Calculated properties

1. thermal TiF4/SiH2I2 ALD of TiSi2 on C54-TiSi2(131) with Si/Ti termination (a < b < c setting), doses: 10 Pa for 2 s then 100 Pa for 10 s, with 5 s purges: a mean-field microkinetic model on optB88-vdW//rev-vdW-DF2 (worse than guessing on published processes) (remark: this model missed its lab check; some by-products' volatility is assumed; no growth of TiSi2; that may be false, as this functional puts deposition too far uphill; the outcome rests on a by-product's vapour pressure, which is very unsure) net areal density of Si atoms added per cycle at 400 °C 0.14 atoms/nm², net areal density of Ti atoms added per cycle at 400 °C 0.068 atoms/nm²